DFT results

| crystal | space group | case | functional | remark | electron band mass [m0] |
|---|---|---|---|---|---|
| Mg2In2O5 | P63/mmc | - | DFT-PBEsol | - | 0.24 |
| Pb5CdS3Te3 | P3m1 | - | r2SCAN+rVV10 | - | 0.27 |
| Sn2MgO3 | Pmn21 | +2% equibiaxial strain in (001) | DFT-PBEsol | - | 0.40 |
| Ba2Si3O8 (dibarium trisilicate) | P21 | +0.75% equibiaxial strain in (001) | DFT-HSE06 | - | 0.46 |
| CO2 (carbon dioxide) | P42/mnm | at 1 GPa | SCAN+rVV10 | - | 0.75 |
| C32H34N2O2S2 | P-1 | at 3 GPa | mTASK | doubtful | 1.98 |
| C12H12N2Te2 | P-1 | at 6 GPa | r2SCAN+D3(BJ)-ATM | doubtful: the cell isn't fully relaxed | 0.74 |
| C16H8F6O6S2 | P-1 | at 1.5 GPa | r2SCAN+rVV10 | doubtful | 2.60 |